DFT results

- BiScTe3 in R3m, nanosheet, 1 layer thick: r2SCAN+D3(BJ) (remark: doubtful) electron affinity χ 4.59 eV
- Lu2Te3 in Fddd, (001) surface, 18.9 Å film: DFT-PBEsol electron affinity χ 4.29 eV